{"formula": "CdZn2STe2", "sg": "#119", "xc": "r2SCAN+D3(BJ)-ATM", "E_form [eV per atom]": -0.6}
{"formula": "La2Zn3AlGe4", "sg": "P-4m2", "case": "Cd substituting for Zn (5-fold site), 8.33% Cd", "xc": "HSE06", "density of states within about 0.4 eV of the Fermi energy [states/eV per atom]": 0.298}
{"formula": "TaCuGe(001) surface", "sg": "#62", "case": "film thickness 3.7 Å", "xc": "r2SCAN", "surface energy γ [J/m^2]": 1.9}
{"formula": "Ba3In3Ga2", "sg": "#194", "case": "neutral Ba vacancy (V_Ba) (14-fold site), 32-atom supercell, elemental reference states", "xc": "PET-OMat-S (machine-learned potential)", "formation enthalpy [eV]": 1.9}
{"formula": "PdAl2", "sg": "#225", "case": "Cd-on-Pd substitution (Cd_Pd), 1 in every 16 substituted", "xc": "r2SCAN+rVV10", "remark": "doubtful", "density of states within about 0.4 eV of the Fermi energy [states/eV per atom]": 0.311}
{"formula": "K2NaGaI4", "sg": "#10", "case": "neutral Na-on-K antisite (Na_K) (site 1 of 2), 32-atom supercell, elemental reference states", "xc": "HSE06", "formation enthalpy [eV]": 0.5}
{"formula": "Na3VBr6", "sg": "C2", "case": "neutral Na vacancy (site 2 of 3), 30-atom cell, from the pure elements", "xc": "PET-OMat-S (machine-learned potential)", "formation enthalpy [eV]": 2.9}
{"formula": "InAsS", "sg": "#11", "case": "Si-on-In substitution (Si_In), 1 in every 8 substituted", "xc": "PBEsol", "lattice constant a [Å]": 3.954, "unit-cell edge length b [Å]": 3.811, "c lattice constant [Å]": 8.373, "average bond length at the dopant site (6 nearest neighbors) [Å]": 2.549, "change in cell volume per atom [%]": -0.974}
{"formula": "Si5CGe4", "sg": "Cm", "xc": "PBEsol", "lattice constant a [Å]": 19.65, "unit-cell edge length b [Å]": 3.728, "c lattice constant [Å]": 5.305, "crystal density [g cm⁻³]": 3.928, "mean nearest-neighbor separation [Å]": 2.221, "conventional unit-cell parameter β [degrees]": 105.5}
{"formula": "Hf3Zr2S8Te2", "sg": "Cm", "xc": "HSE06+D3", "lattice constant a [Å]": 31.89, "unit-cell edge length b [Å]": 3.704, "c lattice constant [Å]": 6.373, "crystal density [g cm⁻³]": 5.428, "mean nearest-neighbor separation [Å]": 2.572, "conventional unit-cell parameter β [degrees]": 91.87}
{"formula": "MnC4N6", "sg": "P42/mnm", "case": "O substituting for N (next to 1 C), 1 in 24", "xc": "mBEEF", "remark": "not the ground state; doubtful: it includes the strain energy of another functional's geometry", "ΔE_sub [eV]": -1.2}
{"formula": "CuGaSn(10-11) surface", "sg": "#166", "case": "film thickness 11.0 Å", "xc": "r2SCAN+rVV10", "work function φ [eV]": 4.4}
{"formula": "ScTi2N2(010) surface", "sg": "#71", "case": "film thickness 4.1 Å", "xc": "MS1", "remark": "doubtful: it includes the strain energy of another functional's geometry", "surface energy γ [J/m^2]": 1.8}
{"formula": "cubic BaOsO3", "xc": "PBEsol", "density of states within about 0.4 eV of the Fermi energy [states/eV per atom]": 0.639, "spin polarisation of the electronic states near the Fermi level [%]": -1.60, "largest local spin magnetic moment μ_spin [μ_B]": 0.288}
{"formula": "V2GaC", "sg": "P63/mmc", "case": "Fe substituting for V, 1 in 16", "xc": "r2SCAN", "ΔE_sub [eV]": 1.7}
{"formula": "YTi3O6", "sg": "R3", "xc": "MACE-MPA-0 (machine-learned potential)", "S-wave velocity of the polycrystalline material [km/s]": 3.159, "elastic-constant Debye temperature TD [K]": 471.2}
{"formula": "Ti4IrRh(101) surface", "sg": "#123", "case": "film thickness 5.8 Å", "xc": "LDA", "density of states within about 0.2 eV of the Fermi energy [states/eV per atom]": 1.092}
{"formula": "La2RuFeSi4(010) surface", "sg": "#38", "case": "film thickness 8.4 Å", "xc": "HSE06", "remark": "doubtful", "work function φ [eV]": 3.6}
{"formula": "Mg6Pt5Au", "sg": "P2/m", "case": "Sn substituting for Mg (next to 2 Au, 4 Mg and 6 Pt), 1 in 12", "xc": "HSE06", "density of states within about 0.4 eV of the Fermi energy [states/eV per atom]": 0.220}
{"formula": "Pd6Au5Zn", "sg": "#71", "case": "Pt-on-Au substitution (Pt_Au) (site 2 of 3), 4% Pt doping", "xc": "PBEsol", "density of states within about 0.4 eV of the Fermi energy [states/eV per atom]": 0.763}
{"formula": "Ag3CuAl3(110) surface", "sg": "#107", "case": "film thickness 10.5 Å", "xc": "HSE06", "density of states within about 0.2 eV of the Fermi energy [states/eV per atom]": 0.204}
{"formula": "Ti3TaAl2C2", "sg": "#156", "xc": "SG4", "remark": "doubtful: it includes the strain energy of another functional's geometry", "E_form [eV per atom]": -0.7}
{"formula": "Sc2RuCo", "sg": "Fm-3m", "case": "(110) surface, 11.0 Å film", "xc": "PBEsol", "theoretical electronic band gap [eV]": 0.0}
{"formula": "CsSrCO3F", "sg": "#38", "xc": "WC", "theoretical largest energy gap near the Fermi level [eV]": 4.579, "theoretical energy gap between occupied and unoccupied states [eV]": 4.579}
{"formula": "ordered Mg1.5Zn0.5Au", "sg": "#123", "case": "Hg-on-Au substitution (Hg_Au), 1 in every 16 substituted", "xc": "HSE06", "density of states within about 0.4 eV of the Fermi energy [states/eV per atom]": 0.261}
{"formula": "Na2H4InO4Cl", "sg": "#129", "xc": "SevenNet-l3i5 (machine-learned potential)", "volume per atom [Å³ per atom]": 14}
{"formula": "ZnSi2O5", "sg": "#63", "xc": "PBEsol", "K0 [GPa]": 192}
{"formula": "YO2(010) surface", "sg": "#12", "case": "film thickness 9.3 Å", "xc": "LDA", "valence band maximum below the vacuum level [eV]": 4.2}
{"formula": "Ag2In2SeTe3", "sg": "C2", "xc": "MACE-MPA-0 (machine-learned potential)", "GH [GPa]": 11.87, "Young's modulus (Voigt–Reuss–Hill average) [GPa]": 32.16, "highest phonon frequency at q = 0 for the cell used in the calculation [cm-1]": 176.2, "Voigt-Reuss-Hill Poisson ratio ν_VRH": 0.354, "polycrystalline P-wave velocity [km/s]": 3.059, "S-wave velocity of the polycrystalline material [km/s]": 1.454}
{"formula": "ordered Hg0.2Zn0.8S0.4Te0.6", "sg": "#8", "case": "neutral Hg-on-Zn antisite (Hg_Zn) (site 2 of 4), 30-site supercell", "xc": "HSE06", "theoretical largest energy gap near the Fermi level [eV]": 1.176, "theoretical energy gap between occupied and unoccupied states [eV]": 1.176}
{"formula": "β-NaN3(10-10) surface", "case": "film thickness 5.3 Å", "xc": "r2SCAN", "CBM depth below vacuum [eV]": 2.0}
{"formula": "BaTiO3", "sg": "#20", "case": "P-on-O substitution (P_O) (site 3 of 5), 1 in every 18 substituted", "xc": "HSE06", "remark": "doubtful: it includes the strain energy of another functional's geometry", "ΔE_sub [eV]": 6.9}